We ran LAK on r2SCAN geometries on a Ga atom (bonded to 5 O; 3.20 Å from the defect) at an O vacancy (charge 0; the missing O was bonded to 2 Ga and 1 Zn; nearest metals Ga at 1.5 Å, Ga at 1.7 Å, Zn at 2.1 Å, Ga at 3.2 Å and In at 3.5 Å) in amorphous In-Ga-Zn oxide (In:Ga:Zn = 10:1:1) (remark: such values missed their lab check; a learned potential made the glass; it may ionize in a larger cell) and found that its ⁷¹Ga quadrupolar coupling constant C_Q is 22.9 MHz.
We ran DFT (r2SCAN) on a Ga atom (bonded to 4 O; to 5 O without the defect; 2.28 Å from the defect) at an O vacancy (charge +2; the missing O was bonded to 2 Ga and 1 Zn; nearest metals Ga at 2.3 Å, Zn at 2.3 Å, Ga at 2.4 Å, Ga at 3.1 Å and Ga at 3.4 Å) in amorphous GaZnO_x (Ga/Zn = 2/1) (remark: such values missed their lab check; a learned potential made the glass) and found that its ⁷¹Ga quadrupolar coupling constant C_Q is -19.7 MHz and its EFG asymmetry parameter η is 0.75.
We ran LAK on r2SCAN geometries on a Ga atom (with a share of the trapped electrons; neighbours O at 1.87, 1.89 and 1.93 Å; nearest metal Zn at 2.43 Å; 4.1 Å from the defect) at interstitial H (charge -1; as a hydroxyl; nearest metals Ga at 2.3 Å, Zn at 2.4 Å, Zn at 2.6 Å, Zn at 2.7 Å and Zn at 3.0 Å) in amorphous GaZnO_x (Ga/Zn = 1/2) (remark: such values missed their lab check; a learned potential made the glass; metals trap two of the electrons, and in HSE06 such forms are almost never as stable as charge +1; includes a lasting rearrangement of the glass) and found that its ⁷¹Ga quadrupolar coupling constant C_Q is -15.9 MHz and its EFG asymmetry parameter η is 0.80.
We ran HSE06 on r2SCAN geometries on a Ga atom (bonded to 4 O; 3.39 Å from the defect) at an O vacancy holding two H (charge +2; as one H on metal and a hydroxyl; the missing O was bonded to 1 Ga and 3 Zn; nearest metals Ga at 1.6 Å, Zn at 2.1 Å, Zn at 2.1 Å, Zn at 2.6 Å and In at 3.4 Å) in amorphous InGaZnO_x (In/Ga/Zn molar ratio 1/3/6) (remark: such values missed their lab check; a learned potential made the glass) and found that its ⁷¹Ga quadrupolar coupling constant C_Q is -20.2 MHz.
When a Ga atom (bonded to 4 O; 2.79 Å from the defect) at interstitial H (charge +1; as a hydroxyl; nearest metals Ga at 2.5 Å, Ga at 2.5 Å, Ga at 2.8 Å, Ga at 2.9 Å and Ga at 3.2 Å) in glassy Ga2O3 is calculated with DFT (r2SCAN) (remark: such values missed their lab check; a learned potential made the glass; includes a lasting rearrangement of the glass), the ⁷¹Ga quadrupolar coupling constant C_Q is -21.2 MHz and the EFG asymmetry parameter η is 0.10.
We ran LAK on r2SCAN geometries on a Ga atom (bonded to 5 O at 1.87 to 2.01 Å) in amorphous GaZnO_x (Ga/Zn = 5/1) (pristine, quenched model 8) (remark: such values missed their lab check; a learned potential made the glass) and found that its ⁷¹Ga quadrupolar coupling constant C_Q is 24.2 MHz.
When a Ga atom (bonded to 5 O; 3.24 Å from the defect) at an O vacancy holding one H (charge +1; as H on metal; the missing O was bonded to 1 In, 1 Ga and 1 Zn; nearest metals Ga at 1.9 Å, In at 2.1 Å, Zn at 2.2 Å, Ga at 3.5 Å and Zn at 3.6 Å) in amorphous InGaZnO_x (In/Ga/Zn molar ratio 1/4/1) is calculated with HSE06 on r2SCAN geometries (remark: such values missed their lab check; a learned potential made the glass), the ⁷¹Ga quadrupolar coupling constant C_Q is -11.2 MHz.
We ran LAK on r2SCAN geometries on a Ga atom (bonded to 5 O at 1.86 to 2.21 Å) in amorphous InGaZnO_x (In/Ga/Zn molar ratio 3/2/1) (pristine, quenched model 3) (remark: such values missed their lab check; a learned potential made the glass) and found that its ⁷¹Ga quadrupolar coupling constant C_Q is 18.4 MHz.
We ran LAK on r2SCAN geometries on a Ga atom (bonded to 4 O; 3.03 Å from the defect) at interstitial H (charge +1; as a hydroxyl; nearest metals Ga at 2.4 Å, Zn at 2.6 Å, Zn at 2.7 Å, In at 2.7 Å and Ga at 3.0 Å) in amorphous InGaZnO_x (In/Ga/Zn molar ratio 2/1/3) (remark: such values missed their lab check; a learned potential made the glass) and found that its ⁷¹Ga quadrupolar coupling constant C_Q is 17.0 MHz.
When a Ga atom (bonded to 5 O; 3.63 Å from the defect) at interstitial H (charge +1; as a hydroxyl; nearest metals Ga at 2.4 Å, Ga at 2.6 Å, Ga at 2.7 Å, In at 2.8 Å and In at 2.9 Å) in amorphous InGaO_x (In/Ga = 1/5) is calculated with LAK on r2SCAN geometries (remark: such values missed their lab check; a learned potential made the glass), the ⁷¹Ga quadrupolar coupling constant C_Q is 8.7 MHz.
When a Ga atom (bonded to 4 O; 3.11 Å from the defect) at interstitial H (charge -1; as H on metal; nearest metals Ga at 1.5 Å, In at 2.5 Å, Ga at 2.6 Å, Ga at 3.1 Å and In at 3.4 Å) in amorphous InGaO_x (In/Ga = 2/1) is calculated with LAK on r2SCAN geometries (remark: such values missed their lab check; a learned potential made the glass; usually not the lowest form at this charge; includes a lasting rearrangement of the glass), the ⁷¹Ga quadrupolar coupling constant C_Q is 14.7 MHz.
When a Ga atom (bonded to 4 O; 3.98 Å from the defect) at an O vacancy (charge 0; the missing O was bonded to 1 In and 2 Ga; nearest metals Ga at 1.5 Å, In at 1.9 Å, Ga at 2.4 Å, Ga at 3.3 Å and Ga at 3.7 Å) in amorphous In-Ga-Zn oxide (In:Ga:Zn = 2:3:1) is calculated with HSE06 on r2SCAN geometries (remark: such values missed their lab check; a learned potential made the glass), the ⁷¹Ga quadrupolar coupling constant C_Q is 28.1 MHz.
We ran HSE06 on r2SCAN geometries on a Ga atom (bonded to 4 O; 3.77 Å from the defect) at an O vacancy with one H 3.4 Å away (charge -1; as H on metal; the missing O was bonded to 3 In and 1 Zn; the metals nearest to the vacant site are Ga at 1.6 Å, In at 1.7 Å, In at 2.4 Å, Zn at 3.0 Å and In at 3.6 Å) in amorphous InGaZnO_x (In/Ga/Zn molar ratio 2/1/1) (remark: such values missed their lab check; a learned potential made the glass; metals trap two of the electrons, and in HSE06 such forms are almost never as stable as charge +1) and found that its ⁷¹Ga quadrupolar coupling constant C_Q is 19.7 MHz.
We ran DFT (r2SCAN) on a Ga atom (bonded to 5 O; to 4 O without the defect; 2.47 Å from the defect) at interstitial H (charge -1; as a hydroxyl; nearest metals Ga at 2.5 Å, In at 2.7 Å, Ga at 3.1 Å, In at 3.2 Å and Ga at 3.2 Å) in amorphous InGaO_x (In/Ga = 1/2) (remark: such values missed their lab check; a learned potential made the glass; the structure isn't a minimum in HSE06; metals trap two of the electrons, and in HSE06 such forms are almost never as stable as charge +1; includes a lasting rearrangement of the glass) and found that its ⁷¹Ga quadrupolar coupling constant C_Q is 13.8 MHz and its EFG asymmetry parameter η is 0.72.
When a Ga atom (bonded to 4 O; 2.08 Å from the defect) at an O vacancy (charge +2; the missing O was bonded to 2 In and 1 Ga; nearest metals Ga at 2.1 Å, In at 2.3 Å, In at 3.2 Å, In at 3.2 Å and Zn at 4.0 Å) in low-density amorphous InGaZnO4 (4.75 g/cm³) is calculated with HSE06 on r2SCAN geometries (remark: such values missed their lab check; a learned potential made the glass; includes a lasting rearrangement of the glass), the ⁷¹Ga quadrupolar coupling constant C_Q is 23.8 MHz.
We ran HSE06 on r2SCAN geometries on a Ga atom (bonded to 4 O; 3.27 Å from the defect) at interstitial H (charge +1; as a hydroxyl; nearest metals Zn at 2.3 Å, Ga at 2.4 Å, Zn at 2.5 Å, Ga at 2.6 Å and Zn at 3.1 Å) in amorphous InGaZnO_x (In/Ga/Zn molar ratio 1/1/4) (remark: such values missed their lab check; a learned potential made the glass; includes a lasting rearrangement of the glass) and found that its ⁷¹Ga quadrupolar coupling constant C_Q is -30.4 MHz.